Calculated properties

crystal; case; method; remark; result
InGaZnO₄ in the amorphous phase; "O atom (bonded to 3 In and 1 Zn; 3.45 Å from the defect) at interstitial H (charge +1; as a hydroxyl; nearest metals In at 2.5 Å, In at 2.7 Å, In at 2.7 Å, Ga at 2.7 Å and Ga at 2.8 Å)"; LAK on r²SCAN geometries; "such values missed their lab check; a learned potential made the glass"; ¹⁷O C_Q -2.70 MHz
non-crystalline In–Ga–Zn oxide with [In]:[Ga]:[Zn] = 4:1:1; "O atom (bonded to 3 In and 1 Ga; 3.12 Å from the defect) at an O vacancy holding one H (charge -1; as H on metal; the missing O was bonded to 3 In and 1 Zn; nearest metals Ga at 1.7 Å, In at 1.7 Å, In at 2.5 Å, In at 2.9 Å and Zn at 3.2 Å)"; LAK on r²SCAN geometries; "such values missed their lab check; a learned potential made the glass; metals trap two of the electrons, and in HSE06 such forms are almost never as stable as charge +1; the sign means little, as η is near 1"; ¹⁷O C_Q -2.42 MHz
amorphous In-Ga-Zn oxide (In:Ga:Zn = 1:1:4); O atom (bonded to 1 In and 3 Zn at 1.92 to 2.19 Å) (the higher in coupling of 2 such), defect-free, quenched sample 3; LAK on r²SCAN geometries; "such values missed their lab check; a learned potential made the glass"; ¹⁷O C_Q 3.42 MHz
non-crystalline In–Ga–Zn oxide with [In]:[Ga]:[Zn] = 2:1:1; "O atom (bonded to 3 In; 3.87 Å from the defect) at interstitial H (charge -1; as H on metal; nearest metals Ga at 1.6 Å, Zn at 2.4 Å, In at 2.7 Å, In at 3.3 Å and In at 3.3 Å)"; LAK on r²SCAN geometries; "such values missed their lab check; a learned potential made the glass; usually not the lowest form at this charge"; ¹⁷O C_Q 5.19 MHz
amorphous In-Zn oxide (In:Zn = 1:1); "O atom (bonded to 2 In and 2 Zn; 2.54 Å from the defect) at an O vacancy holding two H (charge 0; as two H on metals; the missing O was bonded to 2 In and 1 Zn; nearest metals Zn at 1.9 Å, In at 2.0 Å, In at 2.1 Å, In at 3.1 Å and In at 3.4 Å)"; DFT-r2SCAN; "such values missed their lab check; a learned potential made the glass; includes a lasting rearrangement of the glass"; "¹⁷O C_Q -2.30 MHz; quadrupolar asymmetry parameter η_Q 0.67"
non-crystalline In–Ga–Zn oxide with [In]:[Ga]:[Zn] = 1:1:2; "O atom (bonded to 2 Ga and 1 Zn; 3.56 Å from the defect) at interstitial H (charge -1; as a hydroxyl; nearest metals Zn at 2.4 Å, Ga at 2.6 Å, Ga at 2.7 Å, Zn at 3.0 Å and Ga at 3.0 Å)"; HSE06 on r²SCAN geometries; "such values missed their lab check; a learned potential made the glass; metals trap two of the electrons, and in HSE06 such forms are almost never as stable as charge +1"; ¹⁷O C_Q 5.51 MHz
amorphous InGaO_x (In/Ga = 1/1); "O atom (bonded to 1 In and 2 Ga; 2.74 Å from the defect) (the higher in coupling of 2 such) at an O vacancy (charge 0; the missing O was bonded to 1 In and 2 Ga; nearest metals Ga at 1.5 Å, Ga at 1.6 Å, In at 2.3 Å, In at 3.5 Å and Ga at 3.6 Å)"; DFT-r2SCAN; "such values missed their lab check; a learned potential made the glass; includes a lasting rearrangement of the glass"; "¹⁷O C_Q 5.79 MHz; quadrupolar asymmetry parameter η_Q 0.48"
amorphous InZnO_x (In/Zn = 1/5); "O atom (bonded to 3 In and 1 Zn; 3.73 Å from the defect) at interstitial H (charge -1; as a hydroxyl; nearest metals Zn at 2.4 Å, Zn at 2.5 Å, Zn at 2.5 Å, Zn at 2.5 Å and Zn at 2.6 Å)"; DFT-r2SCAN; "such values missed their lab check; a learned potential made the glass; it may ionize in a larger cell; metals trap two of the electrons, and in HSE06 such forms are almost never as stable as charge +1"; "¹⁷O C_Q 3.36 MHz; quadrupolar asymmetry parameter η_Q 0.85"